First-principles data

According to r²SCAN, Sb impurity on the P site at the Au(001)/InP(001) interface (1.43×10¹⁴ per cm²) (remark: an idealized interface; this method failed its lab check on Si and Ge) has a segregation energy (from the interior of InP) of -0.18 eV and a shift of the electron barrier (doped less clean) of -0.02 eV.
At the r²SCAN level, Sb in place of Si at the interface of Ti5Si3(0001) on Si(111) (0.65×10¹⁴ per cm²) (remark: the contact is strongly strained; the reference site may not be converged; an idealized interface; this method failed its lab check) shows a segregation energy (from the interior of Si) of -0.92 eV and a segregation energy (from the interior of Ti5Si3) of -0.44 eV.